Simulation summary

crystal & system & theory & remark & solute contribution to the specific grain boundary resistance [fΩ m²] & Sharvin-corrected specific resistance [fΩ m²] & electron reflection coefficient R (mean) [%] & ballistic Landauer conductance per unit area [×10¹⁵ S/m²] \\
\hline
(21$\bar{3}$1) twin boundary in hcp ruthenium containing tantalum impurities & sitting substitutionally on Ru positions, solute excess counted as 3.21 solute atoms per nm² & r2SCAN + Landauer transport & this method missed its lab check on pure metals' clean boundaries; may not be converged & 0.12 & 0.888 & 57.3 & 0.6461 \\